First-principles data

* KAg2VO4 (I-42m), (100) surface, 14.5 Å film: HSE06 computed band gap 2.66 eV
* rhombohedral InAl2BAs4(11-20) surface (R3m), 5.9 Å thin film: HSE06 computed band gap 0.58 eV
* Rb2YScS4 (P-3m1): HISS computed band gap 3.55 eV
* tetragonal Cs2ReFBr5(100) surface (I4mm), 11.2 Å thin film: HISS (remark: not the ground state) computed band gap 3.44 eV
* monoclinic Fr4Na3AgS4 (C2/m): PBEsol formation energy -0.80 eV/atom
* tetragonal KHI2(100) surface (I4/mcm), 3.9 Å thin film: vdW-DF3-opt1 ionization potential 6.46 eV
* triclinic V2AgO6(100) surface (P-1), 6.9 Å thin film: PBEsol (remark: doubtful) magnetic moment 0.06 μB/atom
* tetragonal FeF3 (I4_1/amd), Co replacing Fe (CoFe), 1 out of 8: r2SCAN substitution energy 1.82 eV
* WMo3ReS10 (Cm): r2SCAN+D3(BJ)-ATM density of states within about 0.4 eV of the Fermi level 0.371 states/eV per atom
* monoclinic WO3 (P21/c), Lu substituting for W (site 2 of 2), 1 in 8: PBEsol net spin moment of the cell 3 μB, largest spin moment on one atom 0.400 μB
* La6AuAg2 (P-3m1), (10-11) surface, 8.5 Å film: PET-OMAD-S (machine-learned potential) surface energy 0.73 J/m2
* orthorhombic Sc2Ir5B4 (Fmmm), neutral Ir vacancy (VIr) (site 2 of 3), 33-site supercell: r2SCAN mean outward shift of the defect site's first shell of neighbours -0.175 Å, largest shift of a host atom 0.192 Å
* triclinic VMo2S4 (P-1): PBEsol density of states within about 0.4 eV of the Fermi level 0.534 states/eV per atom, largest spin moment on one atom 1.368 μB
* monoclinic Co2P2O7(010) surface (P2_1/c), 9.7 Å thin film: r2SCAN+rVV10 (remark: not the ground state) magnetic moment 0.55 μB/atom
* hexagonal MgGa2(0001) surface (P6_3/mmc), 6.8 Å thin film: HSE06 (remark: doubtful: it includes the strain energy of another functional's geometry) surface energy 1.32 J/m2
* trigonal CaCuAs (P31m), Ni replacing Cu (NiCu), 1 out of 9: r2SCANh (remark: doubtful: the moment doesn't fit the electron count, so bands are partly filled on this k-mesh) computed gap between filled and empty levels 0.000 eV, net spin moment of the cell 1.25 μB, largest spin moment on one atom 0.924 μB
* monoclinic Ta5NbRu6 (C2/m), neutral Ru vacancy (VRu) (next to 2 Nb, 5 Ru and 6 Ta), supercell size: 24 atoms, reference: pure elements: r2SCAN formation energy 2.53 eV
* beta1-K2ThF6, O replacing F (OF) (10-fold site), 16.7% O doping: PBEsol computed widest gap near the Fermi level 4.716 eV, computed gap between filled and empty levels 0.610 eV
* MgCd4O5 (I-4), (100) surface, 15.7 Å film: r2SCAN (remark: doubtful: it includes the strain energy of another functional's geometry) surface energy 1.63 J/m2
* rhombohedral TiTaNb2C3 (R3m): r2SCAN+SOC (remark: doubtful: it includes the strain energy of another functional's geometry) formation energy -0.75 eV/atom
* orthorhombic Ag2ZnI4 (Pmn2_1), Ga replacing Zn (GaZn), 1 out of 4: LDA (remark: doubtful: it includes the strain energy of another functional's geometry) substitution energy 1.09 eV
* wurtzite CdO(11-20) surface (P6_3mc), 14.5 Å thin film: MS-PBEl electron affinity 5.00 eV
* monoclinic LaBi2Sc3O9 (Cm): WC (remark: doubtful: it includes the strain energy of another functional's geometry) formation energy -2.68 eV/atom
* tetragonal HfTiN2O (I4mm): LDA computed widest gap near the Fermi level 0.936 eV, computed gap between filled and empty levels 0.936 eV
* rhombohedral LiSr3TaO6 (R-3c), neutral Li vacancy (VLi), 44-site supercell: PBEsol net spin moment of the cell 1 μB, largest spin moment on one atom 0.104 μB
* orthorhombic Ti2VSi2Ge(010) surface (Cmmm), 10.7 Å thin film: PBEsol work function 3.92 eV
* tetragonal WPtNi(110) surface (I4mm), 9.6 Å thin film: PBEsol surface energy 2.96 J/m2
* tetragonal HfFeGe(001) surface (I4/mmm), 19.7 Å thin film: r2SCAN work function 3.38 eV
* monoclinic HfZrS3 (C2/m): r2SCAN lattice constant a 6.258 Å, lattice constant b 10.81 Å, lattice constant c 6.316 Å, density 6.041 g/cm³, mean distance to the nearest neighbour 2.521 Å, β of the conventional cell 109.7 °
* triclinic ordered Ga0.7Al0.3 (P-1), neutral Ga vacancy (VGa) (site 1 of 4), 30-atom supercell, Ga-rich conditions: HSE06 (remark: doubtful: it includes the strain energy of another functional's geometry) formation energy -0.03 eV
* CaTl3 (Pm-3m), (311) surface, 8.6 Å film: r2SCAN mean distance to the nearest neighbour 3.084 Å, distance between the film's outermost nuclei 6.297 Å, shortest distance between two atoms 3.020 Å
* tetragonal Co2WSi2(100) surface (I4/mmm), 3.5 Å thin film: HSE12s (remark: doubtful) work function 4.22 eV